{"compound": "CuO4Sr2(001) slab", "space_group": "I4/mmm, no. 139", "system": "6.1-Å-thick slab", "method": "r²SCAN", "remark": "doubtful", "workfunction [eV]": 3.8}